{"formula": "CrTi₂S₄ (chromium titanium sulfide)", "sg": "No. 12", "xc": "r2SCAN", "formation energy [eV/atom]": -1.45}
{"formula": "Sr₂Ir₃In₅ intermetallic", "sg": "No. 36", "xc": "r2SCAN", "formation energy [eV/atom]": -0.40}
{"formula": "TiCuIn intermetallic", "sg": "No. 194", "xc": "r2SCAN", "formation energy [eV/atom]": -0.15}
{"formula": "RbS₂IO₈", "sg": "No. 12", "xc": "r2SCAN", "formation energy [eV/atom]": -1.28}
{"formula": "Ba₄PI₃", "sg": "No. 65", "xc": "r2SCAN+rVV10", "formation energy [eV/atom]": -1.66}
{"formula": "Mn2NiIr9", "sg": "P4/mmm", "xc": "r2SCAN", "formation energy [eV/atom]": -0.13}
{"formula": "La₂Ni₃AlSn₄ intermetallic", "sg": "No. 115", "xc": "r2SCAN", "formation energy [eV/atom]": -0.57}
{"formula": "ZnIn₂Ga₉ intermetallic", "sg": "No. 123", "xc": "r2SCAN", "formation energy [eV/atom]": 0.12}
{"formula": "MnPaO₃ (manganese protactinium oxide)", "sg": "No. 167", "xc": "r2SCAN+U", "formation energy [eV/atom]": -2.99}
{"formula": "Hg₂TaV₂S₆ (mercury tantalum vanadium sulfide)", "sg": "No. 2", "xc": "r2SCAN+rVV10", "formation energy [eV/atom]": -0.89}
{"formula": "MgAg6In5", "sg": "C2/m", "xc": "r2SCAN", "formation energy [eV/atom]": -0.01}
{"formula": "Mn₃IBr₇", "sg": "No. 8", "xc": "r2SCAN+U+rVV10", "formation energy [eV/atom]": -0.91}